| Crystal | Symmetry | Functional | Result |
|---|---|---|---|
| ordered Hf0.2Zr0.6Ti0.2O2 | R3m | BEEF-vdW | computed smallest direct gap 2.115 eV |
| Ge6H22N2O6P2 | P21/c | rVV10 | volume 12.5 Å³ per atom |